DFT results

When a Hf atom (bonded to 6 O at 1.98 to 2.28 Å; 3.0 Å from the defect's centre; 1.7 Å into the amorphous HfO2 from the interface) at N on O's site with added H (charge +6; 1.2 Å into the amorphous In3GaZn2O8 from the interface) in a stack of a-HfO2/a-In3GaZn2O8 stack is calculated with PBEsol ΔSCF on HSE06 geometries (remark: atoms' shifts narrowly missed their lab check; one small model of the interface; includes a wider rearrangement of the stack; atoms move off their sites; the frozen core made Hf's shifts 21% too large in test molecules), the core-level Hf 4f binding-energy shift (relative to the mean line inside the amorphous HfO2 without the defect) is 1.03 eV, the initial-state part of the Hf 4f shift (relative to the mean line inside the amorphous HfO2 without the defect) is 0.97 eV and the final-state (screening) part of the Hf 4f shift (relative to the mean line inside the amorphous HfO2 without the defect) is 0.06 eV.

When a Hf atom (bonded to 6 O at 2.03 to 2.15 Å; 2.3 Å from the defect's centre; 6.2 Å into the monoclinic HfO2 from the other interface) at an O vacancy (charge +2; 5.9 Å into the monoclinic HfO2 from the interface) in a stack of monoclinic HfO2(001) film on an amorphous SiO2 substrate is calculated with r2SCAN ΔSCF on HSE06 geometries (remark: atoms' shifts narrowly missed their lab check; one small model of the interface; the frozen core made Hf's shifts 21% too large in test molecules), the core-level Hf 4f binding-energy shift (relative to the same atom without the defect) is 0.48 eV.

We ran HSE06 ΔSCF on r2SCAN geometries on a Mg substitutional on Hf neighboring a S substitutional on O (Mg_Hf–S_O) in baddeleyite-type hafnium oxide (charge +2, on the O site with 3 Hf at 2.04 to 2.14 Å, atom: Hf with 6 O at 2.02 to 2.24 Å and 1 S at 2.64 Å, 2.3 Å from the defect) (remark: such values missed their lab check, which had only other elements; the frozen core may make Hf's shifts 10 to 20% too large) and found that its core-level Hf 4f binding-energy shift (relative to the perfect crystal) is 0.50 eV.

We ran PBEsol ΔSCF on r2SCAN geometries on a Ca substitutional on Y neighboring a Hf substitutional on Y (Ca_Y–Hf_Y) in cubic yttrium oxide (Ia-3, no. 206) (charge 0, on the Y site with 6 O at 2.25 to 2.33 Å and the Y site with 6 O at 2.28 Å, atom: Hf with 6 O at 2.05 to 2.21 Å, part of the defect) (remark: such values missed their lab check, which had only other elements; the frozen core may make Hf's shifts 10 to 20% too large) and found that its core-level Hf 4f binding-energy shift (relative to Hf on Y's site at charge +1) is -0.34 eV.

We ran HSE06 ΔSCF on HSE06+D3(BJ) geometries on a Hf atom (bonded to 1 H at 1.89 Å and 5 O at 2.04 to 2.12 Å; bonded to the added H; 5.4 Å into the amorphous HfO2 from the interface) at interstitial H (charge -1; 6.6 Å into the amorphous HfO2 from the interface) in a stack of a-HfO2/1L-WSe2 heterostructure (remark: atoms' shifts narrowly missed their lab check; one small model of the interface; includes a wider rearrangement of the stack; the frozen core made Hf's shifts 21% too large in test molecules) and found that its core-level Hf 4f binding-energy shift (relative to the same atom without the defect) is -0.80 eV.

We ran r2SCAN ΔSCF on HSE06 geometries on a Hf atom (bonded to 6 O at 1.96 to 2.81 Å and 1 H at 1.99 Å; bonded to the added H; 1.2 Å into the orthorhombic Hf0.5Zr0.5O2 from the interface) at an O vacancy with added 2 H (charge +2; 0.7 Å into the amorphous SiO2 from the interface) in a stack of orthorhombic Hf0.5Zr0.5O2(100) on amorphous SiO2 (remark: atoms' shifts narrowly missed their lab check; one small model of the interface; the alloy is an ordered stand-in; includes a wider rearrangement of the stack; the frozen core made Hf's shifts 21% too large in test molecules) and found that its core-level Hf 4f binding-energy shift (relative to the mean line inside the orthorhombic Hf0.5Zr0.5O2 without the defect) is 0.14 eV.

We ran PBEsol ΔSCF on HSE06+D3(BJ) geometries on a Hf atom (bonded to 5 O at 1.94 to 2.55 Å and 1 S at 2.92 Å; 2.0 Å from the defect's centre; 1.4 Å into the amorphous HfO2 from the interface) at an O dangling bond (backed by two Hf) (charge -1; 1.2 Å into the amorphous HfO2 from the interface) in a stack of a-HfO2/1L-MoS2 heterostructure (remark: atoms' shifts narrowly missed their lab check; one small model of the interface; the frozen core made Hf's shifts 21% too large in test molecules) and found that its core-level Hf 4f binding-energy shift (relative to the mean line inside the amorphous HfO2 without the defect) is -0.80 eV, its initial-state part of the Hf 4f shift (relative to the mean line inside the amorphous HfO2 without the defect) is -0.76 eV and its final-state (screening) part of the Hf 4f shift (relative to the mean line inside the amorphous HfO2 without the defect) is -0.04 eV.

We ran HSE06 ΔSCF on a Hf atom (bonded to 6 O at 1.96 to 2.33 Å; 2.3 Å from the defect's centre; 0.6 Å into the amorphous HfO2 from the interface) at an O vacancy (charge 0; 1.3 Å into the amorphous In2O3 from the interface) in a stack of amorphous HfO2 on amorphous In2O3 (remark: atoms' shifts narrowly missed their lab check; one small model of the interface; the frozen core made Hf's shifts 21% too large in test molecules) and found that its core-level Hf 4f binding-energy shift (relative to the mean line inside the amorphous HfO2 without the defect) is -0.45 eV.

We ran PBEsol ΔSCF on r2SCAN geometries on a Hf substitutional on Al neighboring an O substitutional on N (Hf_Al–O_N) in wurtzite aluminum nitride (charge 0, atom: Hf with 4 N at 2.03 to 2.93 Å and 1 O at 2.11 Å, part of the defect) (remark: such values missed their lab check, which had only other elements; the frozen core may make Hf's shifts 10 to 20% too large) and found that its core-level Hf 4f binding-energy shift (relative to Hf on Al's site at charge +1) is -1.17 eV.

We ran PBEsol ΔSCF on HSE06 geometries on a Hf atom (bonded to 7 O at 2.04 to 2.36 Å; 3.1 Å from the defect's centre; 3.0 Å into the amorphous HfO2 from the interface) at an O vacancy with added 2 H (charge 0; at the interface) in a stack of HfO2 on Si(001) (remark: atoms' shifts narrowly missed their lab check; one small model of the interface; the frozen core made Hf's shifts 21% too large in test molecules) and found that its core-level Hf 4f binding-energy shift (relative to the same atom without the defect) is -0.11 eV, its initial-state part of the Hf 4f shift (relative to the same atom without the defect) is -0.11 eV and its final-state (screening) part of the Hf 4f shift (relative to the same atom without the defect) is 0.00 eV.

We ran PBEsol ΔSCF on HSE06 geometries on a Hf atom (bonded to 5 O at 1.94 to 2.41 Å and 1 F at 1.99 Å; bonded to the added F; 0.6 Å into the amorphous HfO2 from the interface) at an O vacancy with added F (charge +1; 1.1 Å into the amorphous InGa3Zn2O8 from the interface) in a stack of amorphous HfO2 on amorphous InGa3Zn2O8 (remark: atoms' shifts narrowly missed their lab check; one small model of the interface; includes a wider rearrangement of the stack; the frozen core made Hf's shifts 21% too large in test molecules) and found that its core-level Hf 4f binding-energy shift (relative to the same atom without the defect) is -0.32 eV, its initial-state part of the Hf 4f shift (relative to the same atom without the defect) is -0.46 eV and its final-state (screening) part of the Hf 4f shift (relative to the same atom without the defect) is 0.14 eV.

We ran HSE06 ΔSCF on a Hf atom (bonded to 6 O at 2.07 to 2.32 Å; 2.1 Å from the defect's centre; 1.1 Å into the orthorhombic Hf0.5Zr0.5O2 from the interface) at an O vacancy (charge 0; at the interface) in a stack of orthorhombic Hf0.5Zr0.5O2(100) slab supported on non-crystalline Al2O3 (remark: atoms' shifts narrowly missed their lab check; one small model of the interface; the alloy is an ordered stand-in; the frozen core made Hf's shifts 21% too large in test molecules) and found that its core-level Hf 4f binding-energy shift (relative to the same atom without the defect) is -0.99 eV.